Computed values

Li2Mg5S6 (P42/nmc) was studied in DFT (r2SCAN), where its B$_{0}$ equals 55 GPa.
Within DFT (r2SCAN), Tl$_{2}$Ge$_{2}$O$_{7}$ (No. 12) is found to have a B$_{0}$ of 121 GPa.
Within DFT-PBEsol, Ni4Be2Zn (I4mm) is found to have a B$_{0}$ of 196 GPa.
HfTa$_{2}$ (No. 139) was studied in DFT (r2SCAN), where its B$_{0}$ equals 152 GPa.